Calculated properties

Within HSE06, a defect pair of a boron substitutional and an oxygen substitutional in diamond (carbon) (charge 0, spin 1/2, about Cs symmetry, nucleus: C with 4 C at 1.48 to 1.55 Å, 1.48 Å from the atom with the most spin) is found to have a carbon-13 contact hyperfine coupling of -28.1 MHz, an axial component b of the carbon-13 hyperfine tensor (A∥ = a + 2b) of 1.08 MHz, a spin density integrated over the atom's Voronoi cell of -0.004 electrons, a N_s↑ − N_s↓ in the atom's PAW sphere of -0.004 electrons and a site-projected net spin of p character (PAW sphere) of -0.018 electrons.